- HfO2 (amorphous, initially bare) after 2-for-1 substitution of Br for O at 5.0 O sites per square nanometer, removal of one surface atom as HfBr4(g), simulation cell with a 1.20 nm² cross-section parallel to the surface: HSE06//r2SCAN+rVV10 (remark: not checked against measurements; a rebuilt layer, which a real surface needn't reach; an upper bound; one patch of a glass that a learned potential made) ΔE_rem (minimum over sites found, any ligands supplied by the surface) -0.02 eV
- initially bare Al(110), after adsorbing 6.7 F per nm², removal of one surface atom as AlF(g), 0.90 nm² cell: rev-vdW-DF2//r2SCAN+rVV10 (remark: not checked against measurements; a rebuilt layer, which a real surface needn't reach; an upper bound) ΔE_rem (minimum over sites found, any ligands supplied by the surface) 2.04 eV
- H-capped Si0.5Ge0.5(100)-(2×1) (one H per dimer atom) after uptake of 3.3 HF per nm², removal of one surface atom as SiF3(g), simulation cell with a 1.23 nm² cross-section parallel to the surface: RPBE//r2SCAN+rVV10 (remark: not checked against measurements; a rebuilt layer, which a real surface needn't reach; an upper bound; one random arrangement of the alloy) ΔE_rem (minimum over sites found, any ligands supplied by the surface) 2.40 eV
- initially bare Si(100), with buckled dimers (p(2×2)), after adsorbing 1.7 HF per nm², removal of one surface atom as SiF(g), 1.18 nm² cell: rev-vdW-DF2//r2SCAN+rVV10 (remark: not checked against measurements; an upper bound) ΔE_rem (minimum over sites found, any ligands supplied by the surface) 5.72 eV